We ran SCAN+rVV10 on Ag2HgSiS3Se(010) surface (Cm) (thickness t = 11.8 Å) and found that its ionisation energy is 6.10 eV.

When TiV2Mn(100) surface (Immm) (thickness t = 7.3 Å) is calculated with LDA, the DOS near EF (about ±0.2 eV) is 0.973 states/eV per atom, the spin polarisation near the Fermi level is 12.18 % and the max. atomic spin moment ms is 3.543 Bohr magnetons.

We ran PBEsol on CdZnGe2As4 (I-4) and found that its E_f is -0.08 eV per atom.

We ran r2SCAN on a (110) film of GaN (about 8 Å thick, with Al for the outermost Ga) and found that its electron affinity is 4.37 eV.

When Cs3Rb2AuBiSb (R3m) is calculated with PET-OMAD-S (machine-learned potential), the S-wave velocity of the polycrystalline material is 1.123 km s⁻¹ and the θD from the mean sound velocity is 107.2 K.

We ran r2SCAN+D3(BJ) on a sheet of TaSn2S6 (C2/m) (layer count 2) and found that its cleaving energy is 0.33 J/m^2.

When the (110) surface of YbAu2 (I4/mmm) (5.2 Å film) is calculated with r2SCAN (remark: doubtful), the mean nearest-neighbour distance is 2.939 angstrom and the minimum nearest-neighbour distance is 2.907 angstrom.

We ran HSE06 on a substitutional tantalum impurity at the zirconium site (next to 4 Mo and 9 Zr) in Zr5Mo (P4/mmm) (site fraction 1/20) (remark: doubtful: the cells may differ in a second way, such as a distortion that only some of them made, so their differences needn't come from the stated change) and found that its substitution energy is -0.31 eV.

When InAl2NP2(100) surface (I-4m2) (thickness t = 7.5 Å) is calculated with r2SCAN, the calculated direct gap Eg,dir is 0.969 eV.

When LaPdAuIn(11-20) surface (R3m) (thickness t = 7.1 Å) is calculated with r2SCAN, the mean nearest-neighbour distance is 2.846 angstrom, the film thickness measured between the outermost atomic centers is 5.079 angstrom and the minimum nearest-neighbour distance is 2.759 angstrom.

When YSc2S3(10-10) surface (P-3m1) (thickness t = 6.4 Å) is calculated with LDA (remark: doubtful: it includes the strain energy of another functional's geometry), the specific surface energy is 1.57 J/m^2.

When AlIn3NPAs2 (Pmm2) is calculated with PBEsol, the mixing energy relative to In4NPAs2 and Al4NPAs2 in the Pmm2 structure is 26.86 meV atom⁻¹.

When AgInSn3(001) surface (C2/m) (thickness t = 11.6 Å) is calculated with HSE06, the DOS near EF (about ±0.2 eV) is 0.338 states/eV per atom.

When YMn2Ga4(101) surface (I4/mmm) (thickness t = 4.0 Å) is calculated with HSEsol, the DOS near EF (about ±0.2 eV) is 0.418 states/eV per atom, the spin polarisation near the Fermi level is 9.09 % and the max. atomic spin moment ms is 4.420 Bohr magnetons.

When Fe substituting for In (site 4 of 4) in In6NP5 (Pmm2) (1 in 12) is calculated with N12 (remark: doubtful: the moment doesn't fit the electron count, so bands are partly filled on this k-mesh), the net spin magnetic moment per cell is 4.181 Bohr magnetons and the max. atomic spin moment ms is 2.974 Bohr magnetons.

When MgBeSe2(110) surface (I-42d) (thickness t = 4.0 Å) is calculated with HSE06, the calculated band gap is 4.38 eV.

When HfZrCu2Sn4 (P4mm) is calculated with PBEsol, the DOS near EF (about ±0.4 eV) is 0.421 states/eV per atom.

We ran r2SCAN on a neutral gold antisite on the lanthanum site (next to 7 Pt) in La4Pt3Au (Pmm2) (simulation box of 32 atoms) and found that its avg. 1NN radial relaxation around the defect (+ outward, − inward) is 0.076 angstrom and its maximum host-atom displacement Δr_max is 0.350 angstrom.

When Hf2MoPd (P4/mmm) is calculated with PBEsol, the elastic stiffness coefficient c13 is 117.7 GPa, the elastic stiffness coefficient c33 is 254.8 GPa, the elastic stiffness coefficient c44 is 61.93 GPa, the VRH Poisson's ratio is 0.333, the polycrystalline longitudinal elastic wave velocity vl is 4.397 km s⁻¹ and the S-wave velocity of the polycrystalline material is 2.202 km s⁻¹.

When a neutral strontium-site vacancy in SrGaSi (I41md) (vs. pure elements, 30 atoms/cell) is calculated with PBEsol, the ΔEf is 3.14 eV.

When NbMoS2Se2 (C2/m) is calculated with rVV10, the atomic volume is 20.8 Å3/atom.

When V2MoB6 (P6/mmm) is calculated with HSEsol, the DOS near EF (about ±0.4 eV) is 0.285 states/eV per atom.

We ran LDA on a neutral arsenic self-interstitial in La4AsTe7 (P-4m2) (vs. pure elements, 24 atoms/cell) (remark: doubtful: it includes the strain energy of another functional's geometry) and found that its ΔEf is 2.64 eV.

We ran r2SCAN on In substituting for Pd in Y4Pd2Ag (R-3m) (1 in 8) and found that its substitution energy is 0.50 eV.